Calculated properties

1. Cs₂MoBr₅I (I4mm, tetragonal): PBEsol density of states within about 0.2 eV of the Fermi level 0.651 states/eV per atom, spin polarisation near the Fermi level 100 %, largest spin moment on one atom 1.596 μB
2. MnFe₂Co₄Pt₂ (P3m1, trigonal), -1% biaxial strain parallel to (0001): HISS (remark: doubtful: the cells may be in different spin or electronic states, so their differences needn't come from the stated change) density of states within about 0.2 eV of the Fermi level 0.270 states/eV per atom, spin polarisation near the Fermi level -16.17 %, largest spin moment on one atom 3.770 μB